Simulation summary

At the r²SCAN level, S substituting for Ni at the Σ3 (111)[11̄0] symmetric tilt boundary in fluorite NiSi₂ (one segregated atom for every 0.88 nm² of boundary) (remark: not checked against measurements; the solute relaxes over 1 Å off that site) shows an impurity segregation energy at the most favourable site with respect to a substitutional lattice site in bulk NiSi₂ (negative = exothermic) of -2.46 eV.